Simulation summary

Q: What does rev-vdW-DF2 give for solid Al2(C6H9F3NO)2(Me)4 (C6H9F3NO has SMILES CC(C)(C)N=C([O-])C(F)(F)F) (molecular crystal, space group P21/c, 2 formula units per primitive cell, an ordered model of a disordered crystal)?
A: The nearest Al–F distance between neighboring molecules is 4.21 Å.